| compound | symmetry | functional | computed widest band gap in the vicinity of the Fermi level [eV] | computed occupied-unoccupied gap [eV] |
|---|---|---|---|---|
| ordered InTe0.375Se0.375S0.25 | No. 6 | DD-r2SCANH | 1.431 | 1.431 |